{"formula": "Sc6PN2S3", "sg": "C2/m", "xc": "DFT (r2SCAN)", "remark": "metallic, and in good metals electrons carry most of the heat", "bulk over shear modulus": 1.38, "longitudinal sound speed [km/s]": 8.05, "transverse sound speed [km/s]": 4.89, "mean sound speed [km/s]": 5.40, "Debye temperature [K]": 642, "minimum lattice thermal conductivity [W/(m K)]": 1.6}
{"formula": "YScTeO6", "sg": "P-31c", "xc": "DFT (r2SCAN)", "bulk over shear modulus": 2.03, "longitudinal sound speed [km/s]": 6.96, "transverse sound speed [km/s]": 3.80, "mean sound speed [km/s]": 4.24, "Debye temperature [K]": 538, "minimum lattice thermal conductivity [W/(m K)]": 1.5}
{"formula": "Na4SeO5", "sg": "P-1", "xc": "DFT (r2SCAN)", "bulk over shear modulus": 1.47, "longitudinal sound speed [km/s]": 5.44, "transverse sound speed [km/s]": 3.25, "mean sound speed [km/s]": 3.60, "Debye temperature [K]": 467, "minimum lattice thermal conductivity [W/(m K)]": 1.3}
{"formula": "Co(C10H8N2)(C2O4)", "sg": "C2", "xc": "r2SCAN+rVV10", "bulk over shear modulus": 2.85, "longitudinal sound speed [km/s]": 4.99, "transverse sound speed [km/s]": 2.44, "mean sound speed [km/s]": 2.74, "Debye temperature [K]": 355, "minimum lattice thermal conductivity [W/(m K)]": 1.0}
{"formula": "γ-P3N5", "xc": "DFT (r2SCAN)", "bulk over shear modulus": 1.13, "longitudinal sound speed [km/s]": 9.38, "transverse sound speed [km/s]": 5.97, "mean sound speed [km/s]": 6.57, "Debye temperature [K]": 927, "minimum lattice thermal conductivity [W/(m K)]": 2.7}
{"formula": "CuMnGaS3", "sg": "Cm", "xc": "DFT (r2SCAN)", "bulk over shear modulus": 2.69, "longitudinal sound speed [km/s]": 5.28, "transverse sound speed [km/s]": 2.63, "mean sound speed [km/s]": 2.95, "Debye temperature [K]": 327, "minimum lattice thermal conductivity [W/(m K)]": 0.81}
{"formula": "Ca2VO4", "sg": "P2_1/c", "xc": "r2SCAN+U", "bulk over shear modulus": 2.59, "longitudinal sound speed [km/s]": 6.48, "transverse sound speed [km/s]": 3.27, "mean sound speed [km/s]": 3.67, "Debye temperature [K]": 462, "minimum lattice thermal conductivity [W/(m K)]": 1.3}
{"formula": "Ca4PBr5", "sg": "C2/m", "xc": "r2SCAN+rVV10", "bulk over shear modulus": 1.62, "longitudinal sound speed [km/s]": 3.83, "transverse sound speed [km/s]": 2.23, "mean sound speed [km/s]": 2.47, "Debye temperature [K]": 237, "minimum lattice thermal conductivity [W/(m K)]": 0.48}
{"formula": "RbOH", "sg": "Cmc2_1", "xc": "DFT (r2SCAN)", "bulk over shear modulus": 2.01, "longitudinal sound speed [km/s]": 3.46, "transverse sound speed [km/s]": 1.90, "mean sound speed [km/s]": 2.11, "Debye temperature [K]": 251, "minimum lattice thermal conductivity [W/(m K)]": 0.64}
{"formula": "La2Mo2N5", "sg": "P4/mmm", "xc": "DFT (r2SCAN)", "remark": "metallic, and in good metals electrons carry most of the heat", "bulk over shear modulus": 1.93, "longitudinal sound speed [km/s]": 6.80, "transverse sound speed [km/s]": 3.77, "mean sound speed [km/s]": 4.20, "Debye temperature [K]": 524, "minimum lattice thermal conductivity [W/(m K)]": 1.4}
{"formula": "Mg2InSbO6", "sg": "R3", "xc": "DFT (r2SCAN)", "bulk over shear modulus": 1.90, "longitudinal sound speed [km/s]": 7.09, "transverse sound speed [km/s]": 3.94, "mean sound speed [km/s]": 4.39, "Debye temperature [K]": 584, "minimum lattice thermal conductivity [W/(m K)]": 1.7}
{"formula": "Y6Sb2Te3S", "sg": "C2/m", "xc": "r2SCAN+rVV10", "remark": "metallic, and in good metals electrons carry most of the heat", "bulk over shear modulus": 1.71, "longitudinal sound speed [km/s]": 4.52, "transverse sound speed [km/s]": 2.59, "mean sound speed [km/s]": 2.88, "Debye temperature [K]": 282, "minimum lattice thermal conductivity [W/(m K)]": 0.59}
{"formula": "6H-perovskite Ba3CoSb2O9", "xc": "r2SCAN+U", "bulk over shear modulus": 2.46, "longitudinal sound speed [km/s]": 5.18, "transverse sound speed [km/s]": 2.66, "mean sound speed [km/s]": 2.98, "Debye temperature [K]": 364, "minimum lattice thermal conductivity [W/(m K)]": 0.98}
{"formula": "Bi3InSe6", "sg": "P2_1/m", "xc": "r2SCAN+rVV10", "bulk over shear modulus": 1.58, "longitudinal sound speed [km/s]": 2.81, "transverse sound speed [km/s]": 1.64, "mean sound speed [km/s]": 1.82, "Debye temperature [K]": 178, "minimum lattice thermal conductivity [W/(m K)]": 0.36}
{"formula": "Mn4FeO8", "sg": "C2/m", "xc": "r2SCAN+U", "bulk over shear modulus": 1.78, "longitudinal sound speed [km/s]": 6.19, "transverse sound speed [km/s]": 3.51, "mean sound speed [km/s]": 3.90, "Debye temperature [K]": 512, "minimum lattice thermal conductivity [W/(m K)]": 1.4}
{"formula": "AgBiP2S6", "sg": "P-1", "xc": "r2SCAN+rVV10", "bulk over shear modulus": 1.63, "longitudinal sound speed [km/s]": 3.46, "transverse sound speed [km/s]": 2.01, "mean sound speed [km/s]": 2.23, "Debye temperature [K]": 237, "minimum lattice thermal conductivity [W/(m K)]": 0.53}